Simulation summary

| Formula | Symmetry | Case | Method | Calculated band gap [eV] |
|---|---|---|---|---|
| S2Se5Sr8 | I4/mmm, tetragonal | start: r²SCAN | GW (G₀W₀@r2SCAN) | 1.33 |
| Ir2O6Y | P-31m, trigonal | - | r2SCAN meta-GGA | 0.37 |